Computed values

short-circuited TaN(111)/Pca2_1-Hf<sub>0.5</sub>Zr<sub>0.5</sub>O<sub>2</sub>(001)/TaN(111) heterostructure with each electrode terminated by its Ta plane, monodomain ordered-alloy film 8 cation layers thick, rock-salt TaN strained into registry with it, atomically sharp interfaces, cubic fluorite taken as zero polarization, N added to the top interface at 1/2 per outermost cation, P<sub>up</sub> state (toward the top electrode) / RPBE on r²SCAN+rVV10 geometries (remark: not checked against measurements; an electrode reconstructed; the film became distorted at an interface; an electrode reconstructed in the reference capacitor) / Φ<sub>n</sub>(top interface) − Φ<sub>n</sub>(stoichiometric top interface) -0.84 eV